First-principles data

Q: What does hybrid DFT (HSE06) give for a (0001) film of Mg2Sc3Pd4 (about 9 Å thick (on the ordered crystal's own axes))?
A: The calculated band gap is 0.0 eV.